Calculated properties

At the r2SCAN ΔSCF on r2SCAN+rVV10 geometries level, a Mg atom (bonded to 2 C, and to 2 Ru and 2 Al of the surface) of intact adsorbed MgCp2 on bare RuAl(110) (coverage 1.00 per nm²) (remark: not checked against measurements; partly dissociated, with a bond stretched by over 18%; at best metastable, as a reacted form is lower) shows a core-level Mg 2p3/2 binding-energy shift (relative to Mg bonded to 10 C in gaseous MgCp2, after adding the adsorbate-free surface's work function) of -2.07 eV, an initial-state part of the Mg 2p3/2 shift (relative to Mg bonded to 10 C in gaseous MgCp2, after adding the adsorbate-free surface's work function) of 0.89 eV and a final-state (screening) part of the Mg 2p3/2 shift (relative to Mg bonded to 10 C in gaseous MgCp2, after adding the adsorbate-free surface's work function) of -2.96 eV.

According to PBEsol ΔSCF on r2SCAN+rVV10 geometries, a surface Mg atom (bonded to 5 O, and to O of the adsorbate; level with the adsorbate-free surface's top heavy atom; one of 2 alike) beside intact adsorbed CoCp(CO)2 on bare, unpassivated (100) MgO (coverage = 0.71/nm2) (remark: its lab check passed, but had no case like this) has a binding energy offset of the magnesium 2p3/2 photoemission peak from the substrate's own peak of 0.63 eV.

According to HSE06 ΔSCF on r2SCAN+rVV10 geometries, a Mg atom (bonded to 6 C, and to 2 F of the surface) of intact adsorbed MgCp2 on a-Al2O3 (7.2 F/nm²) (coverage = 0.90/nm2) (remark: not checked against measurements; one small patch, and a learned potential made the glass; the surface is metastable, as it has a lower form; partly dissociated, with a bond stretched by over 18%; a bond of the surface opens) has a chemical shift of the Mg 2p3/2 binding energy relative to Mg bonded to 10 C in gaseous MgCp2 of 1.01 eV.

According to RPBE ΔSCF on r2SCAN+rVV10 geometries, a Mg atom (bonded to 3 C, and to 3 Co of the surface) of intact adsorbed MgCp2 on bare Co(0001) surface (coverage = 1.19/nm2) (remark: not checked against measurements; partly dissociated, with a bond stretched by over 18%; at best metastable, as a reacted form is lower) has a core-level Mg 2p3/2 binding-energy shift (relative to Mg bonded to 10 C in gaseous MgCp2, after adding the adsorbate-free surface's work function) of -1.68 eV.

At the PBEsol ΔSCF on r2SCAN+rVV10 geometries level, a Mg atom (in C5H5Mg; bonded to 3 C, and to 2 N of the surface) of the adsorbed product of the step N-H* + MgCp2 → N-Mg(C5H5)* + CpH on (10-10) surface of AlN with one NH2 group bound to each outermost aluminum atom and one hydrogen atom to each outermost nitrogen atom (coverage = 1.08/nm2) (remark: not checked against measurements; the product may have lower forms) shows a chemical shift of the Mg 2p3/2 binding energy relative to Mg bonded to 10 C in gaseous MgCp2 of -1.86 eV.